Compound; Space group; System; Theory; Remark; Electron band mass [mₑ]; experiment
GeN8Si3Sn2; #6; -1.2% strain applied along the [001] axis; PBE; -; 0.32; -
Pb3Se2Te; Immm; -1.6% uniaxial strain along [010]; PBE; doubtful; 0.14; -
Zn2SSe; P3m1; -; PW91; -; 0.14; -
H2KLiS2; #115; 8 GPa; PBE+D3(BJ); -; 0.35; -
SnS2O6; Pa-3; -; optB86b-vdW; -; 0.36; -
Br3PbRb; #221; fixed RbCdBr3 cell; PBEsol; doubtful: the gap is so narrow that the bands may be inverted; 0.06; -
ordered GaTe0.25Se0.75; #156; -; PBE+rVV10L; -; 0.08; -
K2NbO6Ta; #160; -; PBE; -; 0.64; -
O2Si; #9; -; r2SCAN; -; 0.56; O2Si (amorphous): electron mass = 0.5 m_e (film, tunnelling effective mass, thermally grown thin oxide, Fowler-Nordheim tunnelling)
orthorhombic Ag2O4S; -; -; PBE+D3; -; 0.46; -
ordered Ge0.5Si0.5O2; #187; fixed HfSiO4 cell; PBE; -; 0.37; -
MgS2SeZn2; #44; fixed CdZn2S2Se cell; PBEsol; -; 0.16; -